Calculated properties

* LiCa2Ni7 [P-4m2]: PBE lattice constant a 3.981 Å, lattice constant c 9.515 Å
* Ca3Hg2 [P4/mbm], under biaxial strain of -0.75% in the (110) plane: CHGNet 0.3.0 (machine-learned potential) energy relative to the unstrained cell 0.400 meV/atom, mean in-plane stress, positive in tension -0.282 GPa
* C15 ScAl2 [Fd-3m]: PBE volume 18.2 Å³ per atom
* Sr2TiPbO6 [P4/mmm]: PBE bulk modulus 133 GPa
* Mg5ZnS6 [R3]: HSE06@PBE calculated band gap 4.12 eV
* MnCr2Te4 [C2/m]: MACE-MPA-0 (machine-learned potential) bulk modulus 39 GPa
* PbMgSeTe [P3m1], at a pressure of 4.5 GPa: PBEsol hole mass (harmonic mean over directions) 0.393 m_e
* Ga2AsSb [P3m1], +3% biaxial strain in the (0001) plane, other dimensions held: PBE mean distance to the nearest neighbour 2.590 Å, shortest distance from Ga to its first shell of neighbours 2.525 Å, longest distance from Ga to its first shell of neighbours 2.724 Å